First-principles data

formula	space group	method	remark	net magnetic moment [μB per atom]
Li3Cu3Zn2Al6SeS13	P1	DFT (r2SCAN)	-	0.00
Rb2CaO2	I-42d	DFT (r2SCAN)	-	0.00
Li3HgZn2In3S9	Cm	DFT (r2SCAN)	-	0.00
Lu2Ni2I	P63/mmc	DFT (r2SCAN)	-	0.00
Ba3Zr8N12	P-3m1	DFT (r2SCAN)	-	0.00
ordered Ta2Se0.5S0.5	P4/nmm	r2SCAN+D4	-	0.00
PtV2O6	P-1	DFT (r2SCAN)	-	0.00
HoAsO4	I4_1/amd	hybrid DFT (HSE06)	4f moments left out	0.00